N2_i molecule in a-In-Ga-Zn-O at an In:Ga:Zn atomic ratio of 3:1:2, averaged over void-adjacent sites by HSE06 + transition-state theory with r2SCAN prefactors (remark: a learned potential made the glass; not checked against measurements; a lower hop is often missed; one hop doesn't show how mobile it is) -> log10 of the lowest-barrier hop rate per second for N2 migration, charge 0, at 100 °C -10.5, log10 of the lowest-barrier hop rate per second for N2 migration, charge 0, at 250 °C -4.0, log10 of the lowest-barrier hop rate per second for N2 migration, charge 0, at 400 °C -0.4
H_i defect in amorphous In-Ga-Zn oxide, cation ratio In:Ga:Zn = 2:3:1, site average by HSE06 + transition-state theory with r2SCAN prefactors (remark: a learned potential made the glass; not checked against measurements; in r2SCAN it would probably ionise first at some sites) -> log10 of the hop rate (s⁻¹) for the lowest-barrier H jump between metal atoms, charge state -1, 100 °C 1.1